First-principles data

- BiMg2Li2As (space group P-4m2), Cu dopant on a Mg site (Cu_Mg), 1 in 8: PET-OMat-S (machine-learned potential) substitution energy 1.42 eV
- Sc5ZrP6 (space group C2/m): r2SCAN density of states within about 0.4 eV of the Fermi level 0.180 states/eV per atom
- wolframite-type TaGaO4, Na dopant on a Ta site (Na_Ta), 1 in 8: r2SCAN lattice constant a 4.605 Å, lattice constant b 5.625 Å, lattice constant c 5.016 Å, mean distance from the doped site to its 6 nearest neighbours 2.222 Å, change in volume per atom 2.154 %
- TiHfGe (space group I4/mmm), (001) face, 22.1 Å film: WC work function 3.06 eV